At the DFT-r2SCAN level, a neutral Ti vacancy in a sheet of ZrTi2Sn2Se10 (30-atom cell) (remark: doubtful: the cell, or its vacuum, may be too small for this result) shows an average outward displacement of the defect's nearest neighbors of 0.169 Å and a largest displacement magnitude among host-lattice atoms of 0.816 Å.

According to BLYP, a (010) slab of monoclinic BaLa5Sb6 (space group C2/m, #12) (film 6.9 angstroms in thickness) (remark: doubtful: it includes the strain energy of another functional's geometry) has a surface energy of 0.82 J/m2.

According to DFT-PBEsol, a (11-20) slab of rhombohedral ordered Hf0.5Ti1.5CN (space group R3m, #160) (film 4.6 angstroms in thickness) has an electron work function of 3.67 eV.

At the r2SCAN+rVV10 level, tetragonal PtRhNiAl3 (space group I4/mmm, #139) shows a density of states N(E) averaged over approximately EF ± 0.4 eV of 0.362 states/eV per atom.

According to DFT-PBEsol, tetragonal Ti2NbRh3 (space group P4/mmm, #123) has a density of states N(E) averaged over approximately EF ± 0.4 eV of 0.951 states/eV per atom.

According to r2SCAN+D3(BJ), the point defect Ge(Sb) (site 2 of 4) in rhombohedral ordered Sb2Se0.5Te2.5 (space group R3m, #160) (sublattice concentration 1/16) has a cell parameter a of 4.208 Å, a c lattice constant of 60.95 Å, a ⟨dNN⟩ (dopant site, 6-fold coordination) of 2.947 Å and a relative variation of the volume per atom of -1.703 %.

At the DFT-r2SCAN level, BaSr2Ag3O6 (space group C2/m) shows a polycrystalline shear wave velocity of 2.810 km s⁻¹ and an elastic Debye temperature θD of 374.1 K.

According to vdW-DF-cx, orthorhombic ordered CdS0.6Se0.4 (space group Imm2, #44) has a computed widest band gap in the vicinity of the Fermi level of 0.630 eV and a computed ε(lowest unoccupied) − ε(highest occupied) of 0.630 eV.

According to DFT-PBEsol, the point defect In(Al)^{0} in orthorhombic In2AlP3 (space group C2221, #20) (24-atom supercell, elemental reference states) has a formation energy E_f of 0.83 eV.

According to r2SCAN+rVV10, orthorhombic MoRu4Ni3 (space group Pmm2, #25) has an atomic volume of 12.6 Å³ per atom.

At the DFT (LDA) level, AuCu (space group Pm-3m) shows a density of states N(E) averaged over approximately EF ± 0.2 eV of 0.304 states/eV per atom and a Fermi-surface average of vF of 10.80 10⁵ m/s.

At the DFT-r2SCAN level, the point defect P(O) (next to 1 In and 2 Ta) in wolframite InTaO4 (space group P2/c, #13) (dopant: P, 3.12%) shows a computed widest band gap in the vicinity of the Fermi level of 1.393 eV and a computed ε(lowest unoccupied) − ε(highest occupied) of 1.393 eV.